| compound | space group | theory | calculated minimum direct band gap [eV] | bandgap calculated with spin–orbit coupling (SOC) [eV] | mass density [g/cm3] | energy above the convex hull of competing phases [meV/atom] |
|---|---|---|---|---|---|---|
| triclinic Li<sub>4</sub>Mg<sub>2</sub>GeSi<sub>3</sub>Te<sub>4</sub>Se<sub>8</sub> | P1, #1 | r²SCANh | 2.60 | 2.30 | 3.91 | 32 |